Simulation summary

[DFT (r2SCAN)] low-density amorphous structure of InGaZnO4 at 4.75 grams per cubic centimetre, O atom (bonded to 1 In and 2 Ga; 3.45 Å from the defect) at interstitial H (charge -1; as H on metal; nearest metals Ga at 1.7 Å, Zn at 1.8 Å, Ga at 3.1 Å, In at 3.4 Å and In at 3.5 Å) (remark: not checked against measurements; a learned potential made the glass; usually not the lowest form at this charge; without the cell's charged background, about 0.2 eV higher per unit of positive charge; with the core hole its sign may differ): initial-state O 1s binding energy relative to the average for oxygen in the defect-free film = -0.33 eV, initial-state O 1s core-level binding energy shift relative to the same atom in the defect-free structure = -0.15 eV